Calculated properties

| Compound | Case | Functional | Remark | Transition level above valence band of 4H-SiC (+2/+1) [eV] |
|---|---|---|---|---|
| O vacancy near the interface of SiO$_{2}$ on the (0001) and (000-1) faces of 4H-SiC | interface 2 between 4H-SiC (C face, (000$\bar{1}$)) and amorphous SiO$_{2}$, 2.5 Å into the SiO$_{2}$, 2 Si nearest neighbours | r2SCAN | one site in one model; a metastable level in HSE06; the same calculation in HSE06 missed its lab check | 0.33 |